First-principles data

formula	space group	system	functional	remark	result
VHf2MoC4	Pmmm	-	DFT-r2SCAN	-	energy of formation -0.59 eV per atom
AuCd2Ga	R3m	-	DFT-PBEsol	-	density of states within about 0.2 eV of the Fermi level 0.337 states/eV per atom; mean Fermi velocity 10.64 10⁵ m/s; elastic constant C11 81.11 GPa; elastic constant C12 75.01 GPa; elastic constant C13 51.11 GPa; elastic constant C33 80.85 GPa
1T-SiTe2	-	-	BEEF-vdW	without LO-TO splitting	top optical phonon 298 cm⁻¹
ordered Mg0.75Zn0.25O	C2/m	biaxial ε∥ = -1.5%, (100) plane	DFT-r2SCAN	-	mean lattice thermal conductivity at 300 K 18.92 W/(m K); mean lattice thermal conductivity at 300 K with a single isotope of each element 19.91 W/(m K)
CaCu2S2	P-3m1	-	DFT-HSE06	-	volume 17.5 Å³ per atom
VTa2W3	P4/mmm	-	PET-MAD-S 1.6 (machine-learned potential)	-	volume 16.1 Å³ per atom
Sr2FeO2F2	I4/mmm	-	BLYP	doubtful: it includes the strain energy of another functional's geometry	energy of formation -2.91 eV per atom
ordered Mg0.5Cd0.5S0.5Te0.5	R3m	-	DFT-r2SCAN	-	volume 28.8 Å³ per atom
Ba2MgIn3	Cm	biaxial ε∥ = +1.5%, (001) plane	DFT-r2SCAN	doubtful: two programs disagree under PBEsol	longest distance from Ba to its first shell of neighbours 4.476 Å
ordered Mg0.2Cd0.4Zn0.4O	R3m	-	DFT-r2SCAN	-	energy of formation -1.64 eV per atom
Ru4Al3Sn	Pmmm	at the lattice parameters of Ru4Al3Ge	DFT-PBEsol	-	electron-phonon coupling constant λ 0.311; electrons' mean free path at 300 K 9.643 nm
ordered Cs0.5Rb0.25K0.25Cl	P2/m	-	DFT-r2SCAN	-	mean electronic relative permittivity 2.301; long-wavelength refractive index (mean over directions) 1.517